crystal	case	method	remark	result
amorphous HfO$_2$ film on amorphous SiO$_2$	Si atom (bonded to 3 O at 1.69 to 1.78 Å; 1.5 Å from the defect's centre; 2.1 Å into the amorphous SiO2 from the interface) at an O vacancy (charge -1; spin moment 1 μB; 3.1 Å into the amorphous SiO2 from the interface) in a stack	PBEsol ΔSCF on HSE06 geometries	atoms' shifts narrowly missed their lab check; one small model of the interface; the frozen core made Si's shifts 12% too large in test molecules	final-state (screening) part of the Si 2p shift (relative to the same atom without the defect) -0.74 eV
amorphous indium gallium zinc oxide with an atomic ratio of In:Ga:Zn = 1:3:2	Ga atom (bonded to 5 O; 3.09 Å from the defect) at an O vacancy (charge 0; the missing O was bonded to 1 In, 1 Ga and 1 Zn; nearest metals Ga at 1.4 Å, Zn at 1.6 Å, In at 2.4 Å, Ga at 3.1 Å and In at 3.4 Å)	DFT-r2SCAN	not checked against measurements; a learned potential made the glass; with the core hole its sign may differ	initial-state Ga 1s binding-energy shift (relative to its element's mean in the defect-free film) -0.01 eV; initial-state Ga 1s binding-energy shift (relative to the same atom without the defect) 0.06 eV
cleavage of free OsO$_2$Cl$_2$⁺ into OsO$_2$Cl and Cl with the charge retained on the Cl fragment	-	ωB97M-V//ωB97X-D3(BJ)	not checked against measurements	dissociation energy at 0 K 5.54 eV
F solute atom at the Σ9 (221) symmetric tilt grain boundary about the [1-10] axis in body-centred cubic Mo	segregation site: most compressed Mo, boundary area per solute atom = 0.89 nm²	DFT-r2SCAN	this method missed its lab check; the solute relaxes over 1 Å off that site	segregation energy from a substitutional site in bulk Mo (negative if bound) -2.84 eV
gaseous MeCp⁻	singlet, anion of: methylcyclopentadienyl radical	ωB97X-D3(BJ)	-	shortest C-H bond length 1.097 Å; longest C-H bond length 1.109 Å; shortest C-C bond length 1.416 Å; longest C-C bond length 1.509 Å
splitting of Al(CH$_3$)F$_2$* into AlF$_2$* + CH$_3$* on the mixed aluminum/iridium-terminated IrAl(110) surface	-	harmonic transition-state theory on rev-vdW-DF2	this method missed its lab check on barriers; an earlier saddle may be higher; only an estimate, as no saddle converged	log10 of the forward rate constant in s⁻¹ (200 °C) 10.5; log10 of the forward rate constant in s⁻¹ (300 °C) 10.8; log10 of the forward rate constant in s⁻¹ (400 °C) 11.1; log10 of the backward rate constant in s⁻¹ (300 °C, per site at unit coverages) 9.3; log10 of the reaction probability per collision from the gas (300 °C) 0.0
(100)-oriented Si$_{0.5}$Ge$_{0.5}$ with a 2×1 surface whose dimer atoms each carry one Cl	etch step (*Si)GeCl3 → *SiCl + GeCl2(g) (GeCl2 leaving; once the site has reacted with 2 HCl), initial-state bond distances at the Ge site: 2.15, 2.16 and 2.16 Å to Cl, 2.45 Å to Si, with two of these bonds (2.16, 2.45 Å) breaking, surface cell of 1.22 nm²	transition-state theory on HSE06-D3(BJ)//r2SCAN+rVV10 with a ωB97M-V cluster correction	r2SCAN+rVV10 missed its lab check on barriers; includes the strain of a crowded layer; one random arrangement of the alloy	log10 of the rate constant of crossing the barrier in s⁻¹ (25 °C) -3.8; log10 of the rate constant of crossing the barrier in s⁻¹ (250 °C) 3.4; log10 of the rate constant of crossing the barrier in s⁻¹ (600 °C) 7.2
hydrogenated silicon-rich silicon nitride (SRN, a-SiN:H, H atomic fraction 13%) represented by Si$_{52}$N$_{56}$H$_{16}$	reaction Si-N + NH3 → Si-NH2 + H-N of one molecule with one Si-N bond, at one 1.83 Å bond picked for a low product, with the attacked Si bonded to 3 N and 1 Si, and the leaving N to 3 Si at angles of 114° and 125° to the bond, at the transition state	r2SCAN+rVV10	the glass is a bond-switching model	imaginary wavenumber with the rest of the glass held still 488 cm-1; distance from the attacked Si to the leaving N 3.08 Å; distance from the attacked Si to the molecule's N 1.77 Å; distance from the molecule's N to the transferred H 1.16 Å; distance from the leaving N to the transferred H 1.52 Å